{"formula": "I2Rb", "sg": "P-1, #2", "xc": "rev-vdW-DF2", "magnetization M [μ_B/atom]": 0.0}
{"formula": "AlCuMg", "sg": "Imma, #74", "xc": "DFT-PBEsol", "magnetization M [μ_B/atom]": 0.0}
{"formula": "KLaO2", "sg": "R-3m, #166", "xc": "DFT-HSE06", "magnetization M [μ_B/atom]": 0.0}
{"formula": "K4Sb2Zn", "sg": "R-3m, #166", "xc": "r²SCAN+rVV10", "magnetization M [μ_B/atom]": 0.0}
{"formula": "Se2Cl2", "sg": "Aea2", "xc": "r²SCAN+D4", "magnetization M [μ_B/atom]": 0.0}
{"formula": "KNbO2", "sg": "P63/mmc, #194", "xc": "r²SCAN+rVV10", "magnetization M [μ_B/atom]": 0.0}
{"formula": "HScSe", "sg": "P-6m2, #187", "xc": "r²SCAN+rVV10", "magnetization M [μ_B/atom]": 0.0}
{"formula": "CsO2PSe", "sg": "P-1, #2", "xc": "r²SCAN+rVV10", "magnetization M [μ_B/atom]": 0.0}
{"formula": "ordered Ba0.25Ca0.75Hg", "sg": "P4/mmm, #123", "xc": "DFT-r2SCAN", "magnetization M [μ_B/atom]": 0.0}
{"formula": "I6RbTl", "sg": "Pmn21, #31", "xc": "r²SCAN+rVV10", "magnetization M [μ_B/atom]": 0.0}
{"formula": "Ag3Pd", "sg": "I4/mmm, #139", "xc": "DFT-r2SCAN", "magnetization M [μ_B/atom]": 0.0}
{"formula": "Sc2WO6", "sg": "Pnma", "xc": "DFT-r2SCAN", "magnetization M [μ_B/atom]": 0.0}
{"formula": "AsB3Se6", "sg": "R-3, #148", "xc": "DFT-r2SCAN", "magnetization M [μ_B/atom]": 0.0}
{"formula": "PbSb2O6-type CaO6Sb2", "xc": "r²SCAN+rVV10", "magnetization M [μ_B/atom]": 0.0}
{"formula": "Hf2IrSi", "sg": "Amm2, #38", "xc": "rev-vdW-DF2", "magnetization M [μ_B/atom]": 0.0}
{"formula": "CFO3Tl3", "sg": "P63/m, #176", "xc": "DFT-r2SCAN", "magnetization M [μ_B/atom]": 0.0}